DFT results

## Al1 Cr1 O8 W2 (P2/c)
r2SCAN+U results
heat of formation: -2.4 eV per atom

## Br6 Cu1 Ir1 Na1 (P-31c)
r2SCAN+rVV10 results
heat of formation: -0.7 eV per atom

## Na2 S4 Sr1 Th1 (P2/m)
r2SCAN+rVV10 results
heat of formation: -2.0 eV per atom

## As4 Eu3 Ga2 (C2/c)
r2SCAN+rVV10 results
heat of formation: -1.1 eV per atom

## Pd1 Ru2 Y3 (P4/mmm)
r²SCAN results
heat of formation: -0.6 eV per atom

## Pt3In2Bi (Cmcm)
r²SCAN results
heat of formation: -0.5 eV per atom

## C20H18CoN6O10 (P-1)
r2SCAN+rVV10 results
heat of formation: -0.4 eV per atom

## La2 Nd1 Te6 Tl3 (C2/m)
r2SCAN+rVV10 results
heat of formation: -1.3 eV per atom

## KCeVWO6 (Cm)
r2SCAN+U results
heat of formation: -2.7 eV per atom

## HfNiCuAl (P-6m2)
r²SCAN results
heat of formation: -0.5 eV per atom

## Ge6 Pt1 Yb2 (Amm2)
r²SCAN results
heat of formation: -0.5 eV per atom

## Cl6 Cr1 K1 Y1 (C2/c)
r2SCAN+U+rVV10 results
heat of formation: -2.1 eV per atom

## Na3TiV2Te6 (C2/m)
r2SCAN+rVV10 results
heat of formation: -0.9 eV per atom

## Ag1 Ba4 Ga5 Se12 (P-4)
r2SCAN+rVV10 results
heat of formation: -1.4 eV per atom

## Cs2MnHfSe4 (Fddd)
r2SCAN+rVV10 results
heat of formation: -1.4 eV per atom

## Co3 W1 (Pm-3m)
r²SCAN results
heat of formation: 0.1 eV per atom

## C10H14O3S2 (P21)
r2SCAN+rVV10 results
heat of formation: -0.2 eV per atom

## In1 Ni3 Sn5 (P6/mmm)
r²SCAN results
heat of formation: 0.0 eV per atom

## Ba2 P1 Pt1 Ru1 (P4/nmm)
r2SCAN+rVV10 results
heat of formation: -0.8 eV per atom

## Au1 F1 Ni1 (Cmc21)
r²SCAN results
heat of formation: -0.9 eV per atom

## Sr2Ag3Ga (Fmmm)
r²SCAN results
heat of formation: -0.3 eV per atom

## Al1 La6 Zn3 (P21/m)
r²SCAN results
heat of formation: -0.3 eV per atom

## Co2 Ge1 Sc2 (Immm)
r²SCAN results
heat of formation: -0.5 eV per atom

## Br8 Ca3 Pu1 (R-3m)
r2SCAN+rVV10 results
heat of formation: -2.2 eV per atom

## C8H13NO2 (P21)
r2SCAN+rVV10 results
heat of formation: -0.3 eV per atom

## Fe5 Ni1 (P4/mmm)
r²SCAN results
heat of formation: 0.0 eV per atom

## Au3 Ba2 Ge1 In4 (P-4m2)
r²SCAN results
heat of formation: -0.6 eV per atom

## CrPd3 (I4/mmm)
r²SCAN results
heat of formation: -0.2 eV per atom

## Pt9 Y2 Zn1 (P4/mmm)
r²SCAN results
heat of formation: -0.8 eV per atom

## Co2 Sn1 U2 (P4/mbm)
r²SCAN results
heat of formation: -0.1 eV per atom

## Ag1 Br6 Fe2 I2 (P-1)
r2SCAN+U+rVV10 results
heat of formation: -0.4 eV per atom

## C16H10CrO6S (P21/m)
r2SCAN+rVV10 results
heat of formation: -0.3 eV per atom